First-principles data

At the DFT-r2SCAN level, In2Hf6N (Fm-3m) shows a shortest Hf–N distance of 2.27 Å and a shortest Hf–In distance of 3.14 Å.